First-principles data

S on Si's site near the interface of pseudomorphic Si0.75Ge0.25 on Si(001), 3.4 angstroms inside the silicon from interface 1 by HISS (remark: one site in one model; shallow levels aren't counted) → stable charge with the Fermi level at the VBM of Si0.75Ge0.25 2 e, stable charge with the Fermi level at the CBM of Si0.75Ge0.25 0.00 e
a Ge vacancy near the interface of SiO2 on Si0.75Ge0.25(001) strained to Si, 4.7 Å into the Si0.75Ge0.25 from interface 2, at a site bonded to 1 Ge + 3 Si by DFT-HSE06 (remark: one site in one model; shallow levels aren't counted; a nearby site is lower; a lower state of another sort isn't counted; the defect moves or rebonds away from this site) → stable charge with the Fermi level at the VBM of Si0.75Ge0.25 0.00 e, stable charge with the Fermi level at the CBM of Si0.75Ge0.25 -2 e